| formula | space group | case | method | net magnetization [μ_B/atom] |
|---|---|---|---|---|
| SnFe₅ | P-3m1 | (10-10) slab, 3.5 Å thick film | r²SCAN | 2.49 |